Crystal & Symmetry & Method & Result \\
\hline
La2RhIr3Si4 & P-4m2, No. 115 & DFT (r2SCAN) & Ir 5d PDOS per atom integrated over occupied states 8.1; band center ε_5d − EF of occupied Ir states -3.24 eV; Si 3p PDOS per atom integrated over occupied states 2.7; band center ε_3p − EF of occupied Si states -3.91 eV \\
Sr5In2P6 & Pbam, No. 55 & r2SCAN+rVV10 & bulk modulus B 53 GPa \\
Tl2AgHgCl6 & C2/m, No. 12 & r2SCAN+rVV10 & formation energy -0.93 eV atom⁻¹ \\
MgTcF6 & P-31c, No. 163 & r2SCAN shifted to the HSE06 gap & index of refraction at 589 nm for light polarized perpendicular to the c-axis 1.57; nc(589 nm) 1.59 \\
Cs3UPu2Se6 & C2/m, No. 12 & r2SCAN+rVV10 & average atomic basin volume of cesium from Bader analysis 38.0 Å3; average atomic basin volume of uranium from Bader analysis 22.7 Å3; average atomic basin volume of plutonium from Bader analysis 22.4 Å3; average atomic basin volume of selenium from Bader analysis 37.3 Å3 \\
V5WAl2 & P-4m2, No. 115 & DFT (r2SCAN) & theoretical band gap including spin-orbit coupling 0.00 eV \\
Ta3Si2 & P4/mbm, No. 127 & DFT (r2SCAN) & plasma frequency 4.18 eV; root mean square (RMS) electron velocity on the Fermi surface 4.32 ×10⁵ m/s; ρ0 × λ 13.5 ×10⁻¹⁶ Ω m²; lowest plasma frequency ωp 2.95 eV; Drude plasma energy (maximum over directions) 4.68 eV; figure of merit ρλ along the optimal transport axis 11.2 ×10⁻¹⁶ Ω m² \\
Rb2PtI2Br4 & I4/mmm & r2SCAN+rVV10 & valence-band hole effective mass within the ab plane 1.5 m0; hole effective mass along [001] 0.64 m0 \\
TiV2Se4 & C2/m, No. 12 & DFT (r2SCAN) & bulk modulus B 72 GPa \\
C5H8O3 & C2/c, No. 15 & r2SCAN+rVV10 & C 2p PDOS per atom integrated over occupied states 2.7; occupied C 2p band center relative to the valence band maximum -3.79 eV; H 1s PDOS per atom integrated over occupied states 0.7; occupied H 1s band center relative to the valence band maximum -3.76 eV; O 2p PDOS per atom integrated over occupied states 4.5; occupied O 2p band center relative to the valence band maximum -3.03 eV \\
Nb5WMo4 & P4/mmm, No. 123 & DFT (r2SCAN) & L* 79; CIE a* 3; yellowness (b*) -2; chroma C* 3 \\
Cs4KAg3F12 & I4/mmm & hybrid DFT (HSE06) & theoretical band gap 1.66 eV \\
Cs2CuVS4 & Fddd & r2SCAN+rVV10 & n-type DOS effective mass 3.4 m0; NC (300 K) 1.5e+20 cm⁻³; spacing of the two lowest CBs 0.00 eV; valence-band hole effective mass 2.3 m0; hole density-of-states effective mass 6.4 m0; Nv at room temperature 4.1e+20 cm⁻³ \\
NaTlZrF6 & P-31c, No. 163 & DFT (r2SCAN) & Zr–F nearest-neighbor distance 2.02 Å; Na–F nearest-neighbor distance 2.30 Å; Tl–F nearest-neighbor distance 2.81 Å \\
KCrP2O7 & P21/c, No. 14 & r2SCAN+U & E_hull 0.0 meV atom⁻¹; crystal density 3.08 g/cm^3 \\
Mn3RhPd12 & P4/mmm & DFT (r2SCAN) & average atomic basin volume of manganese from Bader analysis 10.8 Å3; average atomic basin volume of rhodium from Bader analysis 14.8 Å3; average atomic basin volume of palladium from Bader analysis 15.8 Å3 \\
Y3Ir4P4 & Immm & DFT (r2SCAN) & orbital-resolved DOS at EF for Y 4d (eV⁻¹ per Y atom) 0.37; orbital-resolved DOS at EF for Ir 5d (eV⁻¹ per Ir atom) 0.24; orbital-resolved DOS at EF for P 3p (eV⁻¹ per P atom) 0.13 \\
Ti5VMn4 & P4/mmm, No. 123 & DFT (r2SCAN) & average interband dielectric loss factor ε″ over the 800–2500 nm band 32 \\
Co2Mn3Sn(PO4)6 & P1, No. 1 & hybrid DFT (HSE06) & theoretical band gap 1.95 eV \\
C2H6BF4N5 & P-1, No. 2 & r2SCAN+rVV10 & effective mass mn* for electrons 24° away from the a axis 1.9 m0; conduction-band effective mass at 5° from [10−1] 13 m0; effective mass of electrons (6° from the normal to the a–c plane) 23 m0 \\
LiAgPuF6 & P-31c, No. 163 & DFT (r2SCAN) & site-resolved magnetic moment (Pu) 3.52 μB \\
Zr3Co2Ga3 & Cmcm, No. 63 & DFT (r2SCAN) & Ga 4p PDOS per atom integrated over occupied states 2.5; band center ε_4p − EF of occupied Ga states -2.53 eV \\
CH4FMgNa3O7P2 & P21/m & r2SCAN+rVV10 & me* 0.53 m0 \\
TaPt8 & I4/mmm, No. 139 & DFT (r2SCAN) & orbital-resolved DOS at EF for Ta 5d (eV⁻¹ per Ta atom) 0.21; orbital-resolved DOS at EF for Pt 5d (eV⁻¹ per Pt atom) 0.87 \\